First-principles data

Gd2Co2B3C (space group P1), at p = 1.5 GPa / DFT (PBEsol) / maximum first-shell bond length around gadolinium 3.101 Å / (V − V_0)/V_0 -0.974 %
Gd3NbO7 (space group C2221) / DFT (PBEsol) / maximum first-shell bond length around gadolinium 2.466 Å
GdCoPbSi2 (space group Aem2) / DFT (PBEsol) / maximum first-shell bond length around gadolinium 3.513 Å